DFT results

According to r²SCAN, Ba3SnSe3S (R3m) has an atomic volume of 34.7 Å³ per atom.
At the r2SCAN+rVV10 level, BaNbS3 (barium niobium sulfide) (P6_3/mmc) shows a density ρ of 4.66 g/cm^3, an E_compound − E_competing phases of -3 meV atom⁻¹, an E_coh of 5.41 eV/atom and a D(E_F) of 0.26 per eV per atom.
According to r²SCAN, VW (Imma) has a lowest intraband plasma frequency over all polarization directions of 5.77 eV, a maximum directional plasma frequency ω_p,max of 7.06 eV, an rms Fermi velocity of 5.25 10⁵ m/s, a resistivity–mean free path product of 6.8 10⁻¹⁶ Ω m², a minimum ρλ over the transport axes of 5.8 10⁻¹⁶ Ω m² and a (ρλ)_max (worst axis) of 8.3 10⁻¹⁶ Ω m².
According to r2SCAN, for the best-conducting or the mean polarisation, RhTe3 (C2/m) (wavelength: 633, thickness: 10) (remark: above a zero of ε1 at 1.47 eV that is too damped to count) has a lowest plasmon energy for the electric field along the most conductive direction or averaged over directions of 19.19 eV.